| Formula | Case | Functional | Remark | O 1s binding energy shift in the initial-state approximation, relative to the O mean in the pristine film [eV] | Initial-state O 1s core-level binding energy shift relative to the same atom in the defect-free structure [eV] |
|---|---|---|---|---|---|
| amorphous InGaZnO4 with a low mass density of 5.24 g cm⁻³ | O atom (bonded to 2 In and 1 Zn; 2.77 Å from the defect) at an O vacancy holding two H (charge 0; as two H on metals; the missing O was bonded to 1 In, 1 Ga and 1 Zn; nearest metals Ga at 1.7 Å, Zn at 1.8 Å, In at 2.7 Å, Zn at 2.8 Å and In at 3.5 Å) | DFT (r2SCAN) | not checked against measurements; a learned potential made the glass; with the core hole its sign may differ | 0.18 | 0.17 |